DFT results

Compound; Symmetry; Method; Remark; E_f [eV atom⁻¹]
Ca6Mg2CuAg3; I4mm; AM05; doubtful: it includes the strain energy of another functional's geometry; -0.1
InGa3P2Sb2; P-4m2; r2SCAN+rVV10; doubtful: it includes the strain energy of another functional's geometry; -0.2
Mg3Hg5S6Se2; P3m1; r2SCAN; -; -0.7
In3AlP3Sb; R3m; r2SCAN; -; -0.3
Os4Al3Si; P4/mmm; RPA@PBEsol; doubtful: it includes the strain energy of another functional's geometry; -0.4
Sn3STe2Se3; P1; HSE06+D3(BJ); -; -0.4
In2AlSb3; P3m1; HSE06; doubtful: it includes the strain energy of another functional's geometry; -0.2
NiSnSb; Pmn21; SevenNet-l3i5 (machine-learned potential); doubtful: it relaxed to a cell whose proportions differ from the given one's by over 8%; -0.2
Hf2Nb2N3; I4/mmm; optB86b-vdW; doubtful: it includes the strain energy of another functional's geometry; -1.5
PbSn4Se5; C2/m; PET-MAD-S 1.6 (machine-learned potential); -; -0.5
HfRhIrSn; F-43m; HSE06; -; -0.8
TaNbMo10; C2/m; PET-MAD-S 1.6 (machine-learned potential); -; -0.1
Ca2Cu2Ge2C; C2/m; PET-OMat-S (machine-learned potential); -; -0.1
SiGe3; R3m; HSE06; -; 0.0
CuAgCdGeS2Te2; P1; HSE06; -; -0.4
YMgNS; R-3m; HSE06+D3(BJ); -; -1.4